Simulation summary

1. gas-phase reaction TaO(OH)3 → TaO(OH)2 + OH: a collision-limit estimate on ωB97M(2)//PBE0-D3(BJ) (remark: not checked against measurements) log10 of an upper bound on the high-pressure rate constant in s⁻¹ at 200 °C -39.5, log10 of an upper bound on the high-pressure rate constant in s⁻¹ at 300 °C -29.4, log10 of an upper bound on the high-pressure rate constant in s⁻¹ at 400 °C -22.3
2. Ba-doped monoclinic HfO2 (P21/c) with Ba on 3.12% of cation sites and charge-compensating vacancies on 1.56% of O sites, clamped to the polar phase's (001) plane at +3% biaxial strain, in its own lowest orientation, one quasi-random Hf31BaO63 cell: r²SCAN+rVV10 cell volume normalized per cation site 35.08 Å^3, mean of the two in-plane normal stresses (positive in tension) 3.2 GPa
3. adsorbed SiF4 on alpha-cristobalite SiO2(101), 4.9 single SiOH/nm², coverage 0.61 per nm², intact: rev-vdW-DF2//r²SCAN+rVV10 (remark: the same calculation in r2SCAN+rVV10 missed its lab check) electronic adsorption energy ΔE_ads, exothermic negative -0.25 eV
4. gas-phase reaction Zr(NEt2)4 + HF → ZrF(NEt2)3 + HNEt2: ωB97M-V//PBE0-D3(BJ) (remark: not checked against measurements) ΔH(298 K) of reaction -131.4 kJ mol⁻¹, Gibbs free energy of reaction at 298 K and 1 bar -140 kJ mol⁻¹, Gibbs free energy of reaction at 500 K and 1 bar -147 kJ mol⁻¹, Gibbs free energy of reaction at 700 K and 1 bar -155 kJ mol⁻¹
5. gas-phase reaction Al(N(CH3)2)2(CH3O) → Al(N(CH3)2)(CH3O) + N(CH3)2: optB88-vdW//PBE0-D3(BJ) (remark: not checked against measurements) enthalpy change for the reaction at 298 K 352.4 kJ mol⁻¹
6. surface-hydroxylated (0001) α-Al2O3 (areal density of bridging OH = 15.3 nm⁻²), O atom (bonded to O of the surface; accepting 2 H bonds from O) of adsorbed atomic O, coverage 0.73 per nm²: r²SCAN ΔSCF on r²SCAN+rVV10 geometries (remark: not checked against measurements; less sure, as electrons probably drifted into a level that the hole pulls down) ΔEB(O 1s) relative to O bound to 2 H in H2O(g) -4.84 eV, screening term in ΔEB(O 1s) relative to O bound to 2 H in H2O(g) -3.38 eV
7. +2 charge state of the peroxide created when holes self-trap in amorphous 1:1:4 In-Ga-Zn oxide, on atoms within a few Å of an O site at the top of the valence band, originally bonded to Zn at 1.93 Å, Zn at 1.98 Å, Zn at 2.00 Å, Zn at 2.04 Å: r2SCAN (remark: a learned potential made the glass; not checked against measurements, and a related check on crystals missed; one site in one model; the holes would rather be in the valence band) (2+/0) level's depth below the conduction band minimum 1.53 eV, (2+/0) level relative to the valence band maximum -0.29 eV
8. bare ruthenium(0001), reaction C4H7O2* → C4H7O* + O* at a full inhibitor layer of butanoic acid (bound by nPrCOOH → C4H7O2* + ½ H2; 6.3 per nm²), 1.57 nm² cell: r²SCAN+rVV10 Bader charge on the reacting Ru atom in the transition state 0.28 e, Bader charge on the reacting C atom in the transition state 0.86 e, Bader charge on the reacting O atom in the transition state -0.89 e